At the r²SCAN+SOC level, a S atom occupying a Se lattice site (S_Se) (site 5 of 7) in yttrium scandium selenide Y4ScSe7 (space group Cm, No. 8) (sublattice concentration 1/21) shows a density of states within about 0.4 eV of the Fermi level of 0.218 states/eV per atom.
At the r²SCAN+rVV10 level, the (0001) facet of RhAl3 intermetallic (space group P6_3/mmc, No. 194) (slab thickness = 11.6 Å) (remark: doubtful: it includes the strain energy of another functional's geometry) shows a surface energy of 1.7 J/m2.
According to HSE06, the (100) facet of lanthanum platinum germanide LaPtGe3 (space group P2/m, No. 10) (slab thickness = 4.2 Å) (remark: doubtful: it includes the strain energy of another functional's geometry) has a surface energy of 1.0 J/m2.
At the HSE06 level, the (110) facet of rubidium potassium sodium antimonide RbKNaSb (space group F-43m, No. 216) (slab thickness = 14.4 Å) shows a surface energy of 0.2 J/m2.
At the HISS level, OsRuAl4 intermetallic (space group Pmc2_1, No. 26) shows a theoretical band gap of 0.0 eV.
According to r²SCAN, a neutral Zr-on-Mn antisite defect (Zr_Mn) in manganese vanadium zirconium oxide MnV2ZrO6 (space group R3, No. 146) (supercell size: 40 atoms) has a net spin moment of the cell of 3 μB and a largest spin moment on one atom of 4.225 μB.
At the optB88-vdW level, a neutral Sc-on-Pt antisite defect (Sc_Pt) (5-fold site) in lanthanum scandium platinum silicide La2ScPt3Si4 (space group P-4m2, No. 115) (pure-element reservoirs, 30-atom supercell) (remark: doubtful: it includes the strain energy of another functional's geometry) shows a defect formation energy of 2.8 eV.
According to HISS, ScBr2I (space group C2/m, No. 12) has a theoretical widest gap near the Fermi level of 4.085 eV and a theoretical gap between filled and empty levels of 4.085 eV.
At the PBEsol level, the copper selenide Cu8Se (space group I4/mmm, No. 139) shows a theoretical band gap of 0.0 eV.
According to HSE06, the (11-20) surface of Mn4AuC2As (space group P-6m2) (7.4 Å film) (remark: doubtful: it includes the strain energy of another functional's geometry) has a surface energy of 1.1 J/m2.
At the r²SCAN level, the (10-10) surface of In2AlN3 (space group P-3m1) (8.2 Å film) shows a surface energy of 2.2 J/m2.
According to optPBE-vdW, Ag5In2Sn2 intermetallic (space group P-1, No. 2) has a density of states within about 0.2 eV of the Fermi level of 0.271 states/eV per atom.